[r2SCAN] La2Pt4SnGe3 (P-4m2): unscreened free-electron (Drude) plasma energy = 4.57 eV, minimum unscreened plasma energy over polarizations = 3.06 eV, lowest plasmon energy = 13.46 eV, localised surface plasmon Q factor (−ε_1/ε_2) for 633 nm light = 0.16, solar-weighted absorptance of an optically thick sample = 43 %, visible transmittance T_vis at a film thickness of 10 nm = 34 %
[r2SCAN] hexagonal ordered Nb2In0.5Al0.5C (P-6m2, no. 187) (remark: metallic, and in good metals electrons carry most of the heat): κ_el at 300 K from the Wiedemann–Franz relation = 31 W/(m·K), ratio of bulk modulus to shear modulus = 1.57, longitudinal wave velocity = 6.65 km/s, transverse elastic wave velocity v_t = 3.90 km/s, average elastic wave velocity v_m = 4.32 km/s, Debye temperature = 520 K, glass limit of κ_lat = 1.3 W/(m·K)
[r2SCAN] cubic Co4Mg3Si4 (I-43m, no. 217): 3d orbital population per Co atom (occupied states) = 8.1, occupied Co 3d band center relative to the Fermi level = -2.03 eV, 3p orbital population per Si atom (occupied states) = 3.3, occupied Si 3p band center relative to the Fermi level = -3.64 eV
[r2SCAN] Ba3Bi2O6 (I4/mmm): n-type DOS effective mass = 2.6 m_0, effective density of states in the conduction band at 300 K = 1e+20 per cm³, energy separation between the two lowest conduction bands = 1.05 eV, m_h* = 0.25 m_0, hole density-of-states effective mass = 0.77 m_0, N_v at 300 K = 1.7e+19 per cm³
[r2SCAN] Pd4Pt5Zn2 (C2/m): ΔE_f = -0.25 eV/atom
[r2SCAN] cubic ZnCuPtPd (F-43m, no. 216): average partial charge on palladium by Bader partitioning = -0.24 e, average partial charge on platinum by Bader partitioning = -0.68 e, average partial charge on copper by Bader partitioning = 0.31 e, average partial charge on zinc by Bader partitioning = 0.61 e
[r2SCAN+rVV10] monoclinic yttrium sesquisulfide (C2/m, no. 12): hydrostatic pressure coefficient of the energy gap = -65.4 meV/GPa, computed change in band gap per unit volumetric strain = 3.49 eV, computed slope of the minimum direct gap vs. ln(V/V_0) = 1.81 eV, bulk modulus = 53.3 GPa
[r2SCAN] orthorhombic Sc5Sb (Cmmm, no. 65): ΔE_f = -0.36 eV/atom